Computed values

Compound; Symmetry; Case; Theory; Remark; Surface energy per unit area [J m-2]; experiment
rhombohedral YAlO₃ (11-20); R-3c; 5.3 Å thick; PET-OMat-S (machine-learned potential); -; 1.11; -
hexagonal HfRe₂ (10-10); P6₃/mmc; 13.6 Å thick; PET-MAD-S 1.6 (machine-learned potential); -; 3.09; -
rhombohedral ZnHgSSe (11-20); R3m; 6.1 Å thick; MACE-MPA-0+D3(BJ) (machine-learned potential); -; 0.47; -
B2 FeAl (110); -; 6.0 Å thick; LDA; doubtful: it includes the strain energy of another functional's geometry; 2.62; -
rhombohedral MgAl (10-10); R-3m; 14.0 Å thick; revPBE; doubtful: it includes the strain energy of another functional's geometry; 0.71; -
rock salt ScS (110); Fm-3m; 5.5 Å thick; r2SCAN+rVV10; doubtful: it includes the strain energy of another functional's geometry; 1.27; -
hexagonal ReB2; P63/mmc; (10-10) surface, 7.6 Å film; r2SCAN+D3(BJ)-ATM; doubtful: it includes the strain energy of another functional's geometry; 3.59; -
orthorhombic Mo₂CSi (100); Pmn2₁; 6.0 Å thick; SevenNet-0 (machine-learned potential); -; 2.35; -
ZnTe (110); -; 10.7 Å thick; PW91; doubtful: it includes the strain energy of another functional's geometry; 0.25; surface energy = 0.56 J/m² ((110) face, fracture energy, fracture experiments)
tetragonal TiNbO₄ (100); I-4m2; 7.9 Å thick; PBE; -; 0.56; -
monoclinic ZrGeSi (001); C2/c; 6.8 Å thick; PBEsol; -; 1.80; -
monoclinic Ga₂Al₂SiO₈ (001); C2/m; 7.4 Å thick; PBEsol; -; 1.58; -
tetragonal LaPt₂GeSi (100); P4/nmm; 4.4 Å thick; PBE; -; 1.15; -
tetragonal ScAlN₂ (110); P4/mmm; 8.6 Å thick; PET-OMat-S (machine-learned potential); -; 0.98; -
stishovite (SiO2); P42/mnm; (001) surface, 4.0 Å film; r2SCAN+D3(BJ); -; 3.48; SiO2 (amorphous): mean surface energy = 0.26 J/m² (296 K, total surface energy (enthalpy), heat of solution)
orthorhombic WPdSi (010); Pnma; 5.5 Å thick; PET-MAD-S 1.6 (machine-learned potential); -; 2.12; -
Ru2IrNi2Al5; P4mm; (110) surface, 8.4 Å film; PET-OMat-S (machine-learned potential); -; 1.88; -
rhombohedral LiAlPI (11-20); R3m; 4.2 Å thick; MACE-MPA-0 (machine-learned potential); doubtful: the cells may differ in a second way, such as a distortion that only some of them made, so their differences needn't come from the stated change; -0.31; -
monoclinic Nb₄As₃P (010); Cm; 5.1 Å thick; r2SCAN; -; 2.51; -
monoclinic NbVO₅ (010); Cm; 7.4 Å thick; RPBE; doubtful: it includes the strain energy of another functional's geometry; 0.27; -
orthorhombic SnS (010); Pnma; 8.0 Å thick; PBEsol; -; 0.42; -
TlInS2-II; R-3m; (11-20) surface, 7.7 Å film; PET-MAD-S 1.6 (machine-learned potential); -; 0.31; -
KCl (110); -; 15.8 Å thick; r2SCAN; -; 0.30; KCl (Fm-3m): surface energy = 0.11 J/m² (298 K)
rhombohedral InGaN₂ (11-20); R-3m; 7.8 Å thick; r2SCAN; -; 1.79; -